DFT results

r2SCAN + spin-orbit coupling predicts that ReO2Cl3 (space group Pnnm) has a band gap E_g including spin-orbit coupling (r2SCAN) of 2.11 eV. r2SCAN + spin-orbit coupling predicts that Cs3(HSeO4)(SeO4) (space group P21/m) has a band gap E_g including spin-orbit coupling (r2SCAN) of 4.57 eV. r2SCAN + spin-orbit coupling gives K₃VO₃Se (space group P2₁/m) a band gap E_g including spin-orbit coupling (r2SCAN) of 3.07 eV. r2SCAN + spin-orbit coupling gives Ca₃Ce₂TiP₆ (calcium cerium titanium phosphide) (space group C2/m) a band gap E_g including spin-orbit coupling (r2SCAN) of 0.43 eV. r2SCAN + spin-orbit coupling gives Pb3ZrF10 (space group Cmcm) a band gap E_g including spin-orbit coupling (r2SCAN) of 4.79 eV. r2SCAN + spin-orbit coupling gives C₁₂H₁₀O₂S₂ (space group P2₁/c) a band gap E_g including spin-orbit coupling (r2SCAN) of 1.85 eV. r2SCAN + spin-orbit coupling gives Lu₂PoS₂ (space group Immm) a band gap E_g including spin-orbit coupling (r2SCAN) of 1.29 eV. r2SCAN + spin-orbit coupling predicts that Na₃GaP₂ (sodium gallium phosphide) (space group Ibam) has a band gap E_g including spin-orbit coupling (r2SCAN) of 1.47 eV.